Simulation summary

Q: What does rev-vdW-DF2//r2SCAN+rVV10 give for aniline adsorbed on amorphous HfO2 with 6.7 F per nm² (coverage 0.84 per nm², intact) (remark: not checked against measurements; one small patch, and a learned potential made the glass; the surface is metastable, as it has a lower form)?
A: The adsorption energy (negative if bound) is -1.33 eV.

Q: What does ωB97M-V without VV10//ωB97X-D3(BJ) give for gaseous CHBr3 (name: tribromomethane)?
A: The dipole moment is 0.84 D and the mean static electronic polarizability is 11.7 Å³.